DFT results

Calculations on the point defect Co_i in rhombohedral perovskite LaAlO3 with r²SCAN (remark: a lower state may be missing) yield a local moment on the Co atom (charge 0, in its PAW sphere) of 0.98 μB.